Computed values

## tetragonal NaAlSe2 (space group I4/mcm)
r2SCAN shifted to the HSE06 gap results
refractive index in the long-wavelength limit: 2.29
optical permittivity ε_opt: 5.24
refractive index at 589 nm: 2.40
long-wavelength birefringence: 0.129
birefringence Δn at 589 nm: 0.145
Abbe coefficient: 16